Calculated properties

1. hexagonal CoNi5 in No. 187: r²SCAN magnetic moment 0.89 μB/atom
2. monoclinic CaFeOTe in No. 11, in the unit cell of CaFeOSe: TASK magnetic moment 0.00 μB/atom
3. orthorhombic Ce2Zn2Al4SiGe in No. 38: PBEsol+SOC magnetic moment 0.07 μB/atom
4. Cu2CoCrO4 in C2/m: HISS magnetic moment 0.00 μB/atom
5. trigonal LiSrCuCl6 in No. 149: TM magnetic moment 0.22 μB/atom
6. tetragonal Ti4MoCu3 in No. 123: r²SCAN magnetic moment 0.28 μB/atom
7. Al3W2V in P4/mmm, on the lattice of Ta3W2V: GGA-PBEsol magnetic moment 0.31 μB/atom
8. tetragonal FeSi2 in No. 140: HSE (remark: not the ground state) magnetic moment 0.47 μB/atom
9. triclinic CoHgC4N4Se3S in No. 1: r²SCAN magnetic moment 0.21 μB/atom
10. tetragonal BaEu4Cd in No. 123, in the unit cell of BaEu4Y: GGA-PBEsol magnetic moment 5.03 μB/atom
11. tetragonal RhNi2Co3 in No. 123: r2SCAN+rVV10 magnetic moment 1.35 μB/atom
12. rhombohedral Ba2SrMn2O8 in No. 166, -1.5% biaxial strain parallel to (0001): GGA-PBEsol magnetic moment 0.31 μB/atom
13. tetragonal Zr2FeHg in No. 123: r²SCAN magnetic moment 0.11 μB/atom
14. orthorhombic LaCoNiAs2 in No. 22: optB88-vdW magnetic moment 0.12 μB/atom
15. orthorhombic MnCo2Sn3 in No. 65: HSEsol (remark: doubtful: it relaxed to a cell whose proportions differ from the given one's by over 8%) magnetic moment 1.19 μB/atom
16. cubic CoV in No. 221: r2SCAN-L magnetic moment 0.98 μB/atom